{"compound": "Ti₅Rh₃", "space_group": "#229", "method": "r²SCAN", "wavelength (dip in reflectance) [nm]": 430, "reflectance (dip in reflectance) [%]": 39}
{"compound": "TiPtCu₂", "space_group": "#11", "method": "r²SCAN", "wavelength (dip in reflectance) [nm]": 410, "reflectance (dip in reflectance) [%]": 50}
{"compound": "Sc3SiC", "space_group": "P4/mbm", "method": "r²SCAN", "wavelength (dip in reflectance) [nm]": 430, "reflectance (dip in reflectance) [%]": 40}
{"compound": "Li₂IrPtCd₂In₂", "space_group": "#115", "method": "r²SCAN", "wavelength (dip in reflectance) [nm]": 440, "reflectance (dip in reflectance) [%]": 41}
{"compound": "Ba4GeSeBr2", "space_group": "P2/m", "method": "r2SCAN+rVV10", "wavelength (dip in reflectance) [nm]": 430, "reflectance (dip in reflectance) [%]": 16}
{"compound": "ScRuAl", "space_group": "#107", "method": "r²SCAN", "wavelength (dip in reflectance) [nm]": 420, "reflectance (dip in reflectance) [%]": 42}
{"compound": "Ti₂MnFe", "space_group": "#123", "method": "r²SCAN", "wavelength (dip in reflectance) [nm]": 650, "reflectance (dip in reflectance) [%]": 51}
{"compound": "Sc₂InAl₂", "space_group": "#65", "method": "r²SCAN", "wavelength (dip in reflectance) [nm]": 460, "reflectance (dip in reflectance) [%]": 48}
{"compound": "LuTe3", "space_group": "Cmcm", "method": "r2SCAN+rVV10", "wavelength (dip in reflectance) [nm]": 450, "reflectance (dip in reflectance) [%]": 26}
{"compound": "Ni₃Sn₄", "space_group": "#12", "method": "r²SCAN", "wavelength (dip in reflectance) [nm]": 460, "reflectance (dip in reflectance) [%]": 50}
{"compound": "Ba4Bi3InO12", "space_group": "Im-3m", "method": "r²SCAN", "wavelength (dip in reflectance) [nm]": 720, "reflectance (dip in reflectance) [%]": 2}
{"compound": "AgAu₃Zn₄", "space_group": "#166", "method": "r²SCAN", "wavelength (dip in reflectance) [nm]": 490, "reflectance (dip in reflectance) [%]": 62}
{"compound": "SrSi₆", "space_group": "#63", "method": "r²SCAN", "wavelength (dip in reflectance) [nm]": 610, "reflectance (dip in reflectance) [%]": 43}
{"compound": "Hf₂MoAg", "space_group": "#123", "method": "r²SCAN", "wavelength (dip in reflectance) [nm]": 510, "reflectance (dip in reflectance) [%]": 41}
{"compound": "NiZnGa₂", "space_group": "#63", "method": "r²SCAN", "wavelength (dip in reflectance) [nm]": 660, "reflectance (dip in reflectance) [%]": 56}
{"compound": "Ba₃Pd₃Zn₂", "space_group": "#63", "method": "r²SCAN", "wavelength (dip in reflectance) [nm]": 460, "reflectance (dip in reflectance) [%]": 41}